{"formula": "KCN", "sg": "Pmmn", "case": "+4.5% shear strain between [001] and [100]", "xc": "HSE06+BSE", "lowest direct exciton binding energy [eV]": 3.238, "energy of the lowest optically active exciton [eV]": 3.869, "refractive index n at 589 nm with electron-hole interaction": 1.554, "experiment": "unstrained KCN (cubic, Fm-3m): refractive index = 1.41 (at 589 nm)"}
{"formula": "AgZnSn", "sg": "P63mc", "xc": "PET-MAD-S 1.6 (machine-learned potential)", "heat of formation [eV per atom]": 0.14}
{"formula": "Hf2Zr2O", "sg": "P4/mmm", "xc": "BEEF-vdW", "lowest zone-center optical phonon frequency (negative if imaginary) [1/cm]": 105.2}
{"formula": "GaN", "sg": "P42/mnm", "xc": "MGGAC", "calculated minimum direct band gap [eV]": 2.642, "experiment": "GaN (wurtzite, P63mc): band gap = 3.44 eV (300 K)"}
{"formula": "SrAg2Se2", "sg": "P-3m1", "xc": "HISS+SOC", "calculated minimum direct band gap [eV]": 1.758, "directional harmonic mean hole mass ⟨1/mh*⟩⁻¹ [m₀]": 0.327, "isotropic shear modulus μ (Hill approximation) [GPa]": 22.56, "Young's modulus (Voigt–Reuss–Hill average) [GPa]": 59.07, "second-order elastic constant C11 [GPa]": 86.72, "second-order elastic constant C12 [GPa]": 35.56}
{"formula": "KHClI", "sg": "Pm", "xc": "DFT (PBEsol)", "total (electronic + ionic) dielectric constant": 5.3}
{"formula": "Ru3NiSi2", "sg": "P-4m2", "xc": "PET-OMat-S (machine-learned potential)", "remark": "without LO-TO splitting", "top zone-centre optical mode [1/cm]": 407}
{"formula": "Ba2La2O2Se2S", "sg": "C2/m", "xc": "r2SCAN meta-GGA", "crystallographic density Dx [g/cc]": 5.255, "average nearest-neighbor distance ⟨dNN⟩ [Å]": 2.546, "lattice constant a [Å]": 14.15, "unit-cell parameter b [Å]": 4.291, "lattice parameter c [Å]": 9.758, "interaxial angle β in the conventional cell [degrees]": 124.3}
{"formula": "InGa3Sb4", "sg": "R3m", "xc": "HSE06 hybrid DFT", "volume [Å³ per atom]": 30.4}
{"formula": "BaMg4Ga2Pb", "sg": "P4/mmm", "xc": "vdW-DF3-opt1", "volume [Å³ per atom]": 25.6}
{"formula": "Mg2HgN2", "sg": "C2/m", "xc": "r2SCANh", "calculated band gap [eV]": 2.03}
{"formula": "Sn3InO", "sg": "Pm-3m", "case": "+2% (001) biaxial strain", "xc": "SevenNet-l3i5 (machine-learned potential)", "lowest zone-center optical phonon frequency (negative if imaginary) [1/cm]": -284.3}
{"formula": "Zr2AgZn", "sg": "P4/mmm", "xc": "r2SCAN meta-GGA", "near-Fermi-level density of states (DOS, window half-width ≈ 0.2 eV) [states/eV per atom]": 0.913, "⟨vF⟩ [10⁵ m/s]": 3.547}
{"formula": "La2Br4ICl", "sg": "Amm2", "xc": "r2SCAN+D4", "total (electronic + ionic) dielectric constant": 9.0}
{"formula": "Ba2AuP", "sg": "R3m", "xc": "optB88-vdW", "remark": "without LO-TO splitting", "top zone-centre optical mode [1/cm]": 214}
{"formula": "BeZnS2", "sg": "Pmn21", "xc": "SG4", "average high-frequency dielectric constant": 5.781, "long-wavelength index of refraction (isotropic average)": 2.404}